Simulation summary

When Hf4CoNi3Ge4 [I-42m, No. 121] ((001) plane strained biaxially by +2%, remaining dimensions unchanged) is calculated with r²SCAN, the density of states within about 0.4 eV of the Fermi level is 0.619 states/eV per atom and the mean in-plane stress, positive in tension is 6.424 GPa.
When HfTiZr2Ta4Ge4 [P4mm] is calculated with HSEsol, the density of states within about 0.4 eV of the Fermi level is 0.363 states/eV per atom.
When Nb2TaIrO8 [Imm2] is calculated with LAK, the density of states within about 0.4 eV of the Fermi level is 0.310 states/eV per atom.
When La6PAs5 [C2/m, No. 12] (sheared by +3% between the [001] and [010] axes) is calculated with r²SCAN, the density of states within about 0.4 eV of the Fermi level is 0.087 states/eV per atom, the energy relative to the unstrained cell is 3.705 meV/atom and the shear stress is 1.339 GPa.
We ran DFT-LDA on VBr3 [C2/m, No. 12] (ferromagnetic order) and found that its density of states within about 0.4 eV of the Fermi level is 0.812 states/eV per atom, its spin polarisation near the Fermi level is 99.90 % and its largest spin moment on one atom is 1.864 μB.
We ran r²SCAN on Ni8AuInSn2 [P3m1, No. 156] and found that its density of states within about 0.4 eV of the Fermi level is 0.798 states/eV per atom.
We ran HSE on PdPtB [Fdd2, No. 43] and found that its density of states within about 0.4 eV of the Fermi level is 0.201 states/eV per atom.
We ran HSE on GeTe5 [Cmcm, No. 63] (remark: doubtful) and found that its density of states within about 0.4 eV of the Fermi level is 0.369 states/eV per atom.
When Ga3B5N6Sb2 [Pm, No. 6] (external pressure of 5 GPa) is calculated with DFT-LDA, the density of states within about 0.4 eV of the Fermi level is 0.140 states/eV per atom.
When MoNbSeTe3 [P3m1, No. 156] is calculated with PBEsol+SOC, the density of states within about 0.4 eV of the Fermi level is 0.537 states/eV per atom, the largest spin moment on one atom is 0.155 μB and the largest orbital moment on one atom, in size is 0.006 μB.
When Mo2ReSnS8 [Amm2] is calculated with HSE06+D3(BJ), the density of states within about 0.4 eV of the Fermi level is 0.205 states/eV per atom.
We ran GGA-PBEsol on Pt8Cu3AgGa4 [Immm, No. 71] (external pressure of 2.5 GPa) and found that its density of states within about 0.4 eV of the Fermi level is 0.260 states/eV per atom.
When Ta4Ru2NiAl9 [P4mm, No. 99] ((001) in-plane biaxial strain of -3%) is calculated with MGGAC, the density of states within about 0.4 eV of the Fermi level is 0.561 states/eV per atom.
We ran AM05 on IrRh2Pt12 [I4/m, No. 87] (external pressure of 10 GPa) and found that its density of states within about 0.4 eV of the Fermi level is 1.486 states/eV per atom.
We ran SCAN+rVV10 on Zr4NO [I41md, No. 109] (-3% [001] uniaxial strain, lateral dimensions fixed) (remark: doubtful: the average over energy may be far from the value at the Fermi level itself, and can even change the other way) and found that its density of states within about 0.4 eV of the Fermi level is 0.460 states/eV per atom.
When Ta2Sn3S2Se8 [P3m1] is calculated with r2SCAN+rVV10, the density of states within about 0.4 eV of the Fermi level is 0.278 states/eV per atom.
We ran GGA-PBEsol on Nb3VSe8 [P-6m2, No. 187] and found that its density of states within about 0.4 eV of the Fermi level is 0.666 states/eV per atom, its spin polarisation near the Fermi level is -5.64 % and its largest spin moment on one atom is 1.173 μB.
When Zr6MnAu [Cmmm] is calculated with v2-sregTM, the density of states within about 0.4 eV of the Fermi level is 1.040 states/eV per atom.
We ran MVS on Ti3Ni4Ge2Si2 [Immm, No. 71] ((001) in-plane biaxial strain of +2%) and found that its density of states within about 0.4 eV of the Fermi level is 0.520 states/eV per atom.
We ran v2-sregTM on Pt5S3Se6Te [P3m1, No. 156] and found that its density of states within about 0.4 eV of the Fermi level is 0.261 states/eV per atom.
When ZrTa2W8 [C2/m, No. 12] is calculated with GGA-PBEsol, the density of states within about 0.4 eV of the Fermi level is 0.512 states/eV per atom, the shear modulus (Hill average) is 111.5 GPa, the Young's modulus (Hill average) is 294.0 GPa, the Poisson's ratio (Hill average) is 0.319, the longitudinal speed of sound in a polycrystal is 4.855 km/s and the transverse speed of sound in a polycrystal is 2.506 km/s.
We ran WC on FeIr2Al4 [P42/mmc, No. 131] and found that its density of states within about 0.4 eV of the Fermi level is 0.357 states/eV per atom.
When Nb3Si5C8 [P3m1, No. 156] is calculated with rSCAN, the density of states within about 0.4 eV of the Fermi level is 0.327 states/eV per atom.
When ZrSn3S5Te3 [P3m1, No. 156] (external pressure of 0.5 GPa) is calculated with HSE06+D3(BJ), the density of states within about 0.4 eV of the Fermi level is 0.150 states/eV per atom.